Simulation summary

According to LAK on r2SCAN geometries, an In atom (neighbours O at 2.02, 2.04, 2.16, 2.21 and 2.41 Å; nearest metal Ga at 3.11 Å; 4.9 Å from the defect) at an O vacancy (charge +1; the missing O was bonded to 1 In and 3 Zn; nearest metals In at 2.1 Å, Zn at 2.1 Å, Zn at 2.4 Å, Zn at 3.0 Å and Zn at 3.1 Å) in amorphous InGaZnO4 of low density (4.75 g/cm³) (remark: not checked against measurements; a learned potential made the glass; it may ionize in a larger cell; the isotropic part lacks core polarization; this form is never the stable one in HSE06) has an isotropic part of the ¹¹⁵In hyperfine tensor of 109 MHz, a principal ¹¹⁵In hyperfine coupling constant of least magnitude of 105 MHz, a ¹¹⁵In hyperfine interaction along the principal axis of second-strongest coupling of 105 MHz and a largest-magnitude principal value of the ¹¹⁵In hyperfine tensor of 116 MHz.

At the LAK on r2SCAN geometries level, an In atom (neighbours O at 2.13, 2.22, 2.22 and 2.25 Å; H at 1.95 Å; nearest metal Zn at 3.15 Å; 1.95 Å from the defect) at an O vacancy holding one H (charge 0; as H on metal; the missing O was bonded to 2 In and 2 Zn; nearest metals In at 1.9 Å, In at 2.2 Å, Zn at 2.3 Å, Zn at 2.5 Å and In at 3.5 Å) in amorphous InGaZnO_x (In/Ga/Zn molar ratio 1/1/4) (remark: not checked against measurements; a learned potential made the glass; it may ionize in a larger cell; the isotropic part lacks core polarization; this form is never the stable one in HSE06) shows an isotropic part of the ¹¹⁵In hyperfine tensor of 945 MHz, a principal ¹¹⁵In hyperfine coupling constant of least magnitude of 890 MHz, a ¹¹⁵In hyperfine interaction along the principal axis of second-strongest coupling of 891 MHz and a largest-magnitude principal value of the ¹¹⁵In hyperfine tensor of 1054 MHz.